Computed values

compound; space group; functional; result
intermetallic Nb6MoRu5; Immm; r²SCAN; "interband ε2 (0.5 eV) 115; interband ε2 (0.75 eV) 65; interband ε2 (1 eV) 40; interband ε2 (1.25 eV) 31; interband ε2 (1.5 eV) 29; interband ε2 (2 eV) 34"
intermetallic Sr2MgAg3Zn4; P-4m2; r²SCAN; "interband ε2 (0.5 eV) 85; interband ε2 (0.75 eV) 46; interband ε2 (1 eV) 33; interband ε2 (1.25 eV) 28; interband ε2 (1.5 eV) 19; interband ε2 (2 eV) 8.3"
ErPdAs (erbium palladium arsenide); Pnma; r²SCAN; "interband ε2 (0.5 eV) 7.2; interband ε2 (0.75 eV) 5.5; interband ε2 (1 eV) 13; interband ε2 (1.25 eV) 12; interband ε2 (1.5 eV) 12; interband ε2 (2 eV) 18"
intermetallic ZrTa2Ru2; Cmcm; r²SCAN; "interband ε2 (0.5 eV) 86; interband ε2 (0.75 eV) 52; interband ε2 (1 eV) 38; interband ε2 (1.25 eV) 32; interband ε2 (1.5 eV) 26; interband ε2 (2 eV) 27"
intermetallic MgPdCuAg; F-43m; r²SCAN; "interband ε2 (0.5 eV) 23; interband ε2 (0.75 eV) 6.5; interband ε2 (1 eV) 2.8; interband ε2 (1.25 eV) 1.7; interband ε2 (1.5 eV) 1.4; interband ε2 (2 eV) 5.8"
Y4GeSiC; Cmcm; r²SCAN; "interband ε2 (0.5 eV) 20; interband ε2 (0.75 eV) 22; interband ε2 (1 eV) 16; interband ε2 (1.25 eV) 15; interband ε2 (1.5 eV) 14; interband ε2 (2 eV) 17"
intermetallic SrMgPd2Ga; I-4m2; r²SCAN; "interband ε2 (3 eV) 6.8; interband ε2 (5 eV) 3.4"
intermetallic Sr3Au2Ga9; Immm; r²SCAN; "interband ε2 (3 eV) 14; interband ε2 (5 eV) 5.0"
intermetallic SrRh6Bi4; P-6m2; r²SCAN; "interband ε2 (0.5 eV) 42; interband ε2 (0.75 eV) 31; interband ε2 (1 eV) 33; interband ε2 (1.25 eV) 30; interband ε2 (1.5 eV) 26; interband ε2 (2 eV) 23"
SrCoP (strontium cobalt phosphide); P4/nmm; r²SCAN+rVV10; "interband ε2 (0.5 eV) 32; interband ε2 (0.75 eV) 39; interband ε2 (1 eV) 36; interband ε2 (1.25 eV) 19; interband ε2 (1.5 eV) 12; interband ε2 (2 eV) 8.9"
BaAgIn2Ge (barium silver indium germanide); I4mm; r²SCAN; "interband ε2 (0.5 eV) 49; interband ε2 (0.75 eV) 22; interband ε2 (1 eV) 13; interband ε2 (1.25 eV) 16; interband ε2 (1.5 eV) 21; interband ε2 (2 eV) 34"
intermetallic Ni4In; I4/m; r²SCAN; "interband ε2 (3 eV) 8.3; interband ε2 (5 eV) 9.2"
NiAuSn6; R-3; r²SCAN; "interband ε2 (3 eV) 10; interband ε2 (5 eV) 3.3"
intermetallic Sr3Pd2Al4; C2/m; r²SCAN; "interband ε2 (0.5 eV) 45; interband ε2 (0.75 eV) 39; interband ε2 (1 eV) 40; interband ε2 (1.25 eV) 29; interband ε2 (1.5 eV) 22; interband ε2 (2 eV) 12"
La4BiSeS2; P2/m; r²SCAN+rVV10; "interband ε2 (0.5 eV) 53; interband ε2 (0.75 eV) 30; interband ε2 (1 eV) 16; interband ε2 (1.25 eV) 8.2; interband ε2 (1.5 eV) 4.8; interband ε2 (2 eV) 4.2"
BaCuN (barium copper nitride); P4_2/mmc; r²SCAN; "interband ε2 (0.5 eV) 1.9; interband ε2 (0.75 eV) 2.3; interband ε2 (1 eV) 2.8; interband ε2 (1.25 eV) 3.9; interband ε2 (1.5 eV) 3.7; interband ε2 (2 eV) 6.3"
D023 zirconium trialuminide; I4/mmm; r²SCAN; "interband ε2 (3 eV) 17; interband ε2 (5 eV) 14"
Mg2Rh5SiP2; P4/mbm; r²SCAN; "interband ε2 (0.5 eV) 51; interband ε2 (0.75 eV) 42; interband ε2 (1 eV) 33; interband ε2 (1.25 eV) 19; interband ε2 (1.5 eV) 17; interband ε2 (2 eV) 13"
intermetallic YPt7; Fm-3m; r²SCAN; "interband ε2 (3 eV) 13; interband ε2 (5 eV) 7.9"
SrCa2SiO; P4/mmm; r²SCAN; "interband ε2 (0.5 eV) 6.1; interband ε2 (0.75 eV) 6.5; interband ε2 (1 eV) 6.7; interband ε2 (1.25 eV) 7.1; interband ε2 (1.5 eV) 7.5; interband ε2 (2 eV) 8.0"
intermetallic MgNi4Sn5; C2/m; r²SCAN; "interband ε2 (0.5 eV) 80; interband ε2 (0.75 eV) 56; interband ε2 (1 eV) 43; interband ε2 (1.25 eV) 36; interband ε2 (1.5 eV) 31; interband ε2 (2 eV) 20"
intermetallic Sr2Pd4ZnIn3; P-4m2; r²SCAN; "interband ε2 (3 eV) 5.8; interband ε2 (5 eV) 4.2"
intermetallic Sc2Rh; I4/mcm; r²SCAN; "interband ε2 (0.5 eV) 84; interband ε2 (0.75 eV) 40; interband ε2 (1 eV) 24; interband ε2 (1.25 eV) 23; interband ε2 (1.5 eV) 18; interband ε2 (2 eV) 15"
intermetallic La4MgZn2; R-3m; r²SCAN; "interband ε2 (0.5 eV) 84; interband ε2 (0.75 eV) 49; interband ε2 (1 eV) 28; interband ε2 (1.25 eV) 24; interband ε2 (1.5 eV) 25; interband ε2 (2 eV) 22"